{"formula": "NbRh4In3", "sg": "I4/mmm, No. 139", "xc": "r²SCAN", "5p-projected electron count per In site in the occupied bands": 2.1, "occupied In 5p band center relative to the Fermi level [eV]": -4.10}